Calculated properties

compound, symmetry, theory, result
BiPtSe, "P213, #198", r2SCAN+rVV10, mass per unit volume 11.80 g/cm³; decomposition energy ΔEd (compound minus competing phases) -32 meV atom⁻¹; cohesive energy (E_coh) 4.15 eV per atom; density of states at the Fermi energy 0.46 per eV per atom
Ca3Cu2Sn2P4, "P-3m1, #164", r2SCAN+rVV10, mass per unit volume 4.25 g/cm³; decomposition energy ΔEd (compound minus competing phases) 10 meV atom⁻¹; cohesive energy (E_coh) 4.09 eV per atom